r²SCAN predicts that Tm2V2O7 pyrochlore (remark: 4f moments left out) has a maximum on-site magnetic moment of 0.83 Bohr magnetons, a magnetization of 0.19 T, a Fermi-level spin polarization magnitude of 100 % and an E(lowest non-FM order) − E(FM) of 10 meV per magnetic atom.
r²SCAN gives the (10-10) surface of Sc4SiN3 (P63/mmc) a workfunction of 2.76 eV.
RPBE predicts that the (0 1 0) surface of MgZn2Te3 (Cc) (remark: relaxed again to a volume 9% larger than its try's) has an Ead of C using RPBE of 5.28 eV.
a fit to the RPA's screening (on r2SCAN's bands) predicts that BiAuO2 (R-3m) has a range-separation parameter of 1.29 Å⁻¹.
r²SCAN predicts that Sr2CuFeO3S (P4/nmm) has a mass density of 5.26 g/cm^3, an energy above the lowest-energy combination of other phases of -5 meV atom⁻¹ and a cohesive energy of 5.07 eV per atom.
r²SCAN predicts that TiMn6Ge6 (P6/mmm) has a shear elastic modulus of 99 GPa and an elastic modulus of 240 GPa.
r²SCAN predicts that the (11-20) surface of hexagonal HfB2 has a workfunction of 4.37 eV. As measured, HfB2 (P6/mmm) has a work function of 3.5 eV (thermionic emission).
r2SCAN+rVV10 predicts that Ti2Ge (I4/mmm) has a B0 of 133 GPa.